Within transition-state theory on rev-vdW-DF2//r2SCAN+rVV10, the reaction O-H* + MoO2Cl2 → O-MoO2Cl* + HCl at a full inhibitor layer of hexamethyldisilazane (bound by SiMe3(NHSiMe3) + H* → SiC3H9* + SiC3H11N; 2.8 per nm²), less one molecule per cell, on amorphous SiO2 with 4.1×10¹⁴ OH/cm² (lateral cell area 1.45 nm², under 10 Pa of gas) (remark: not checked against measurements; one patch of a glass that a learned potential made; the slab has a lower form; with estimated vibrations) is found to have a log10 of the net turnover frequency in s⁻¹ at 250 °C, neglecting competing reactions of -3.3, a log10 of the net turnover frequency in s⁻¹ at 400 °C, neglecting competing reactions of -2.6 and a log10 of the net turnover frequency in s⁻¹ at 550 °C, neglecting competing reactions of -2.2. The reaction BuSH → SBu* + H* (by S-H scission, opening one of the surface's Si-N bonds; BuSH = butanethiol) on β-Si3N4(0001) with 6.0 Si-H and 6.0 NH per nm² (1.50 nm² cell, gas at 10 Pa) was studied in transition-state theory on r2SCAN+rVV10 (remark: this method missed its lab check on sticking probabilities; a lower path may exist; the product can fall back, so it assumes a further step that takes 1 s; with estimated vibrations), where its log10 of the net turnover frequency in s⁻¹ at 150 °C, neglecting competing reactions equals -21.2, its log10 of the net turnover frequency in s⁻¹ at 250 °C, neglecting competing reactions equals -19.8, its log10 of the net turnover frequency in s⁻¹ at 350 °C, neglecting competing reactions equals -18.9 and its log10 of the net turnover frequency in s⁻¹ at 450 °C, neglecting competing reactions equals -18.2. The reaction Hf(OtBu)4 → C16H35HfO4* + H* (by C-H scission; Hf(OtBu)4 = tetrakis(tert-butoxo)hafnium) at a full inhibitor layer of butylphosphonic acid (bound by BuPO3H2 → PC4H10O3* + ½ H2; 5.7 per nm²), less one molecule per cell, on bare Ru(0001) (1.57 nm² cell, gas at 10 Pa) was studied in transition-state theory on optB88-vdW//r2SCAN+rVV10 (remark: not checked against measurements; from a constrained structure, not a true saddle; the final products' energy is unknown; the reference layer relaxed to a lower form; with estimated vibrations), where its log10 of the net turnover frequency in s⁻¹ at 150 °C, neglecting competing reactions equals -38.7, its log10 of the net turnover frequency in s⁻¹ at 250 °C, neglecting competing reactions equals -32.4 and its log10 of the net turnover frequency in s⁻¹ at 350 °C, neglecting competing reactions equals -28.1. The reaction [C2H3O2]* + Mo(NtBu)2(NMe2)2 → NMe2* + [C2H3O2]Mo(NtBu)2(NMe2)* (Mo(NtBu)2(NMe2)2 = bis(tert-butylimido)bis(dimethylamido)molybdenum) at a full inhibitor layer of acetic acid (bound by AcOH → C2H3O2* + ½ H2; 7.4 per nm²), less one molecule per cell, on clean W(110) surface (lateral cell area 1.48 nm², under 10 Pa of gas) was studied in transition-state theory on optB88-vdW//r2SCAN+rVV10 (remark: not checked against measurements; from a constrained structure, not a true saddle; the final products' energy is unknown; with estimated vibrations), where its log10 of the net turnover frequency in s⁻¹ at 150 °C, neglecting competing reactions equals -56.2, its log10 of the net turnover frequency in s⁻¹ at 250 °C, neglecting competing reactions equals -46.8 and its log10 of the net turnover frequency in s⁻¹ at 350 °C, neglecting competing reactions equals -40.3. Within transition-state theory on optB88-vdW//r2SCAN+rVV10, the reaction O-H* + Hf(NEtMe)4 → O-Hf(NEtMe)3* + HNEtMe (Hf(NEtMe)4 = tetrakis(ethylmethylamido)hafnium) at a full inhibitor layer of butylphosphonic acid (bound by BuPO3H2 + OH* → PC4H10O3* + H2O; 3.3 per nm²), less one molecule per cell, on amorphous HfO2 with 6.7×10¹⁴ OH/cm² (lateral cell area 1.19 nm², under 10 Pa of gas) (remark: not checked against measurements; one patch of a glass that a learned potential made; with estimated vibrations) is found to have a log10 of the net turnover frequency in s⁻¹ at 150 °C, neglecting competing reactions of 2.6, a log10 of the net turnover frequency in s⁻¹ at 250 °C, neglecting competing reactions of 3.4 and a log10 of the net turnover frequency in s⁻¹ at 350 °C, neglecting competing reactions of 2.1.